Computed values

Si dangling bond (backed by three Si) near the interface of HfO2/SiO2 on Si(001) (model 2), 0.6 Å into the Si from interface 4, the lower (001) face of Si against SiO2; TASK (remark: one site in one model; the same calculation in HSE06 failed its lab check); (0/-1) charge transition level above the Si VBM: 0.61 eV
regular Si-Si bond with added 2 F near the interface of SiO2 on Si(001) (model 2), 1.9 Å into the Si from interface 1; HSE06 (remark: one site in one model; one charge is only metastable; this method missed its lab check); (+2/0) charge transition level above the Si VBM: -1.04 eV
interstitial H near the interface of Si3N4 on Si(001), 7.2 Å into the Si from interface 1, bonded to 2 Si at charge +1, bonded to 1 Si at charge -1; r2SCAN (remark: one site in one model; the same calculation in HSE06 missed its lab check); (+1/-1) charge transition level above the Si VBM: 0.56 eV